r²SCAN predicts that In-on-Hf substitutional defect near the amorphous HfO2/amorphous InGaZn4O7 heterointerface (layer: amorphous HfO2, distance from interface 2: 6.0 Å, bonded atoms: 6 O) (remark: one site in one model; shallow levels aren't counted) has a most stable defect charge state with the Fermi energy at the amorphous InGaZn4O7 valence-band edge of 1 e and an equilibrium defect charge in the n-type limit, E_F = E_C of amorphous InGaZn4O7 of -1 e.